Computed values

Within r2SCAN, GaP:Sn (F-43m, N_Sn = 3.9×10²⁰ cm⁻³, 1.56% of Ga sites) (periodic array of neutral dopants, at the undoped r2SCAN lattice, no spin-orbit coupling) (remark: the same calculation in HSE06 missed its lab check; the sampled k-points may miss some valleys) is found to have an optical effective mass (undoped host with as many electrons in jellium) of 0.396 m_e and a unscreened plasma energy (undoped host with as many electrons in jellium) of 1.16 eV.